ωB97M-V/SMD//B3LYP-D4 predicts that aqueous-phase hydrolysis of the Si–O linkage in Si(OSiH3)2(CH3)-OSiH3, a cluster mimicking a low-dielectric-constant organosilicate, with the assistance of H2SO4 (3 extra explicit H2O, [preassociated etchant] = 1 M, associative mechanism) (remark: this method missed its lab check) has an electronic energy ΔE of the prereaction complex referenced to the free reactants of -39.6 kJ/mol, an electronic energy of TS1 (Si–O bond formation and 2 H transfers) relative to the separated reactants of 19.0 kJ/mol, an electronic energy of the adduct intermediate relative to the separated reactants of 15.2 kJ/mol, an electronic energy ΔEel of the second TS (H transfer with rupture of the Si–O bond) referenced to the infinitely separated reactants of 19.2 kJ/mol and an E_elec(PC) rel. to isolated reactants of -26.0 kJ/mol. r2SCAN+rVV10 gives perovskite (SrTiO3)_4 containing 1 Sr-site Na and 1 O-site F (lowest-energy configuration found, zero stress, space group Cm, pseudocubic axes with a ≤ b ≤ c) (remark: not checked against measurements; omits the quantum motion that keeps real SrTiO3 non-polar; includes local shifts around the defects) a mean Ti polar displacement along the a axis of 0.081 angstrom, a polar displacement parallel to b averaged over titanium sites of 0.000 angstrom and an average Ti polar off-centering along c of 0.092 angstrom. optB88-vdW//rev-vdW-DF2 predicts that the cyclic fragment cyclo[CH2CH2CHCHCH] on the Si-terminated PtSi(011) slab (cell axes b < a < c) (remark: the same calculation in rev-vdW-DF2 missed its lab check) has a formation energy relative to CH4(g) and H2(g) of 3.59 eV. PBEsol on r2SCAN+rVV10 geometries predicts that rutile-phase TiO2 containing 2 Al in place of Ti and 1 vacant O site per 16 formula units (lowest-energy configuration found, (110) film epitaxially strained to IrO2, space group Cm, axes of the ideal rutile cell with a ≤ b) (remark: not checked against measurements; the rutile cell can't hold a distortion that may lower it; for one orientation of the dopants) has a site-averaged aa component of the Al Born effective charge tensor of 4.03 e, an average Born effective charge of Al along the b axis of 4.03 e, a ⟨Z*cc⟩ of Al of 3.55 e, a site-averaged aa component of the Ti Born effective charge tensor of 5.56 e, an average Born effective charge of Ti along the b axis of 5.56 e and a ⟨Z*cc⟩ of Ti of 6.09 e. HSE06 on r2SCAN+rVV10 geometries gives wurtzite ZnO with Mg on 50% of the cation sites ((0001) film at -1% biaxial strain, one quasi-random Zn24Mg24O48 cell) (remark: this method missed its lab check) a calculated energy band gap (counting any defect levels) of 3.7 eV. PBE0-D3(BJ)//ωB97X-D3(BJ) predicts that dissociative electron attachment to gas-phase SnF3(OH) yielding SnF2(OH)⁻ + F (remark: not checked against measurements) has a 0 K thermochemical threshold energy of 0.84 eV. rev-vdW-DF2//r2SCAN+rVV10 gives the removal of one surface atom as AlBr3(g) on initially clean RuAl(110) after adsorption of 12.0 Br atoms per nm² (1.00 nm² supercell) (remark: not checked against measurements; a rebuilt layer, which a real surface needn't reach; an upper bound; r2SCAN+rVV10's magnetism here may be an artefact) a removal energy at the easiest site found, with any ligands taken from the surface of 0.87 eV. r2SCAN gives a free-standing (010) nanofilm (thickness 3 nm) of NiSi in Pnma (18 atomic layers thick, [100] transport direction, T = 300 K) (remark: not checked against measurements) a width-normalised ballistic conductance for a chemical potential shift of -0.2 eV of 21.0 G₀/nm, a width-normalised ballistic conductance for a chemical potential shift of -0.1 eV of 21.2 G₀/nm, a width-normalised ballistic conductance for a chemical potential shift of +0.1 eV of 24.0 G₀/nm and a width-normalised ballistic conductance for a chemical potential shift of +0.2 eV of 24.9 G₀/nm. HISS gives O-deficient site (V_O) with added S close to the a-SiO2/a-InGaZnO4 interface (0.8 Å into the a-InGaZnO4 from interface 1) (remark: one site in one model; the same calculation in HSE06 missed its lab check) a thermodynamic charge-state transition energy (+2/0) measured from the valence band top of amorphous InGaZnO4 of 2.35 eV. rev-vdW-DF2 predicts that the Br-transfer step from adsorbed SiBr2(CH3)2 to the W(110) surface, SiBr2(CH3)2* → SiBr(CH3)2* + Br* (remark: this method missed its lab check; the barrier may be too low, as DFT didn't follow the whole path) has an activation barrier relative to the adsorbed reactant of 0.27 eV and a transition-state energy relative to the gas-phase reactant of -0.63 eV. rev-vdW-DF2 gives 3L MoSe2 (AbA-BcB-CaC) (registry given bottom first, anions in caps) (remark: not checked against measurements) a difference in mean electrostatic potential at the atomic sites (layer 2 minus layer 1, counted from the bottom) of -43.2 mV and a difference in mean electrostatic potential at the atomic sites (layer 3 minus layer 2, counted from the bottom) of -63.0 mV. r2SCAN+rVV10 gives the etch step (*Si)3SiH + HBr(g) → (*Si)2SiHBr + *SiH (HBr breaking the Si-Si back bond) on Si(111) covered by 1 ML H (one per top Si atom) (1.15 nm² supercell) a zero-point vibrational energy correction to the barrier from the adsorbed state of -0.03 eV, a zero-point correction to the apparent activation barrier, measured from the separated reactants of -0.01 eV, a zero-point vibrational energy correction to the adsorption energy before reaction of 0.02 eV and a change in zero-point energy from the separated reactants to the product of 0.08 eV. DD-RSH-CAM predicts that W on Zn's site in ZnInGaO4 in R3m has an emission linewidth at 300 K for hole capture by the +3 charge state of 0.81 eV. HSE06 gives a Ga dangling bond (backed by three N) with Si in place of the Ga near the interface of SiO2 on the polar faces of GaN (0.7 Å into the GaN from interface 1, the Ga face, (0001), of GaN against SiO2) (remark: one site in one model) a total spin magnetic moment (q = 0) of 0.00 μB, a nearest-neighbor distance of the Si atom, to N, charge state 0 of 1.854 angstrom and a partial charge of the silicon atom from intrinsic atomic orbitals, charge state 0 of 0.73 e. PBE0-D3(BJ)//ωB97X-D3(BJ) predicts that the gas-phase EI fragmentation pathway InBrI + e⁻ → InBr + I⁺ + 2e⁻ (remark: not checked against measurements) has a 0 K thermochemical threshold energy of 11.38 eV. r2SCAN+rVV10//rev-vdW-DF2 predicts that Al(CH3)3F/Mo(111) (remark: the same calculation in rev-vdW-DF2 missed its lab check; some starts fell apart, so it may be short-lived) has an E_form using solid Al and CH4, HF and H2 gases as references of -1.74 eV.